Relaxed structures from a DFT study of these cases:
- bis(ethylcyclopentadienyl)ruthenium adsorbed on a full inhibitor layer of 1-octanethiol (bound by OctSH → C8H17S* + ½ H2; 5.7 per nm²) on bare Ru(0001)
- the reaction [C8H17S]* + Ru(EtCp)2 → EtCp* + [C8H17S]Ru(EtCp) (Ru(EtCp)2 = bis(ethylcyclopentadienyl)ruthenium) at a full inhibitor layer of 1-octanethiol (bound by OctSH → C8H17S* + ½ H2; 5.7 per nm²) on bare Ru(0001)
- the reaction Ru(EtCp)2 → C14H17Ru* + H* (by C-H scission; Ru(EtCp)2 = bis(ethylcyclopentadienyl)ruthenium) at a full inhibitor layer of 1-octanethiol (bound by OctSH → C8H17S* + ½ H2; 5.7 per nm²) on bare Ru(0001)
- bis(ethylcyclopentadienyl)ruthenium adsorbed on a full inhibitor layer of 1-octanethiol (bound by OctSH → C8H17S* + ½ H2; 5.7 per nm²), less one molecule per cell, on bare Ru(0001)
- the reaction Ru(EtCp)2 → C14H17Ru* + H* (by C-H scission; Ru(EtCp)2 = bis(ethylcyclopentadienyl)ruthenium) at a full inhibitor layer of 1-octanethiol (bound by OctSH → C8H17S* + ½ H2; 5.7 per nm²), less one molecule per cell, on bare Ru(0001)
- the reaction [C8H17S]* + Ru(EtCp)2 → EtCp* + [C8H17S]Ru(EtCp) (Ru(EtCp)2 = bis(ethylcyclopentadienyl)ruthenium) at a full inhibitor layer of 1-octanethiol (bound by OctSH → C8H17S* + ½ H2; 5.7 per nm²), less one molecule per cell, on bare Ru(0001)

They can include metastable forms and reference structures, such as a clean host or a free molecule. Learned potentials proposed many of the starting structures, and made any amorphous part.

A molecule (C15H26RuS), relaxed in r2SCAN+rVV10:
43
C15H26RuS
C 3.739 1.04 4.098
C 2.813 0.396 3.075
C 2.784 1.144 1.749
C 1.862 0.507 0.718
C 1.805 1.267 -0.601
C 0.879 0.619 -1.622
C 0.821 1.367 -2.945
C -0.092 0.72 -3.978
S -1.872 0.839 -3.559
H 3.432 2.066 4.311
H 4.766 1.074 3.728
H 3.743 0.491 5.041
H 3.122 -0.64 2.897
H 1.796 0.343 3.479
H 3.801 1.201 1.342
H 2.47 2.18 1.925
H 0.851 0.433 1.137
H 2.187 -0.524 0.528
H 2.816 1.347 -1.018
H 1.472 2.295 -0.413
H 1.208 -0.412 -1.808
H -0.133 0.55 -1.211
H 0.498 2.399 -2.774
H 1.829 1.423 -3.375
H 0.141 -0.34 -4.099
H 0.019 1.206 -4.948
Ru -2.983 -0.473 -2.221
C -1.893 -1.831 -1.102
C -2.771 -1.101 -0.212
C -2.353 -0.275 0.957
C -2.085 -1.135 2.196
C -4.117 -1.411 -0.597
C -4.088 -2.271 -1.727
C -2.713 -2.539 -2.052
H -0.815 -1.843 -1.05
H -1.451 0.286 0.699
H -3.131 0.462 1.172
H -1.286 -1.853 2.003
H -2.976 -1.696 2.482
H -1.785 -0.514 3.042
H -5.002 -0.989 -0.145
H -4.946 -2.635 -2.271
H -2.364 -3.173 -2.852
